1. Ag2Au3F6 (R-3c): r²SCAN nearest neighbours (Au–F) 2.00 Å, nearest neighbours (Ag–F) 2.38 Å
2. CdNpMoO6 (P42nm): r2SCAN shifted to the HSE06 gap refractive index at 589 nm (across c) 3.15, refractive index at 589 nm (along c) 3.09
3. Sc3SiSe2 (Immm): r²SCAN elastic constant (C44) 47.6 GPa, elastic constant (C55) 75.5 GPa, elastic constant (C66) 46.5 GPa
4. Ag2BiSbSe4 (Imma): HSE calculated least direct gap 1.49 eV, calculated band gap with spin-orbit coupling 0.55 eV, calculated least direct gap with spin-orbit coupling 1.35 eV
5. RaLaNiRuO6 (I-4): HSE calculated least direct gap 2.54 eV
6. ZrTaSe4 (P2/m): r2SCAN+rVV10 interband ε2 (3 eV) 3.7, interband ε2 (5 eV) 9.9
7. BaAg2ZnF8 (P-1): r²SCAN elastic constant (C11) 64.2 GPa, elastic constant (C12) 44.2 GPa, elastic constant (C13) 43.0 GPa, elastic constant (C22) 85.2 GPa, elastic constant (C23) 44.1 GPa, elastic constant (C33) 75.2 GPa
8. MgNiPt2O6 (Cmmm): r2SCAN+U mean electron effective mass 1.90 electron masses